{"formula": "Al0.8Nb0.2O1.7/4H-SiC insulator-semiconductor interface", "xc": "r2SCAN meta-GGA", "remark": "a learned potential made the glass", "density of the dielectric [g/cm3]": 3.214, "relative permittivity of the insulating film at optical frequencies": 2.945}
{"formula": "Li3NbO4", "sg": "I-43m, no. 217", "case": "substitutional W on the Nb site, in the growth limit that most favours this defect", "xc": "r²SCAN with HSE06 band edges", "formation energy (charge +1, Fermi level at VBM) [eV]": -3.64, "formation energy (charge 0, Fermi level at VBM) [eV]": 0.90, "formation energy (charge -1, Fermi level at VBM) [eV]": 5.83}
{"formula": "Sr3Pd4Si4", "sg": "Immm, no. 71", "xc": "r2SCAN meta-GGA", "light transmittance τ_v of a 10 nm layer [%]": 42}
{"formula": "two-layer pseudowollastonite (CaSiO3)", "sg": "C2/c, no. 15", "case": "vacant O site, on the 8f position with (x, y, z) = (0.23, 0.4, 0.39)", "xc": "DD-RSH-CAM", "remark": "further charges may be stable", "(2+/1+) defect level above the top of the valence band [eV]": 4.12, "(2+/1+) defect level below the bottom of the conduction band [eV]": 4.80}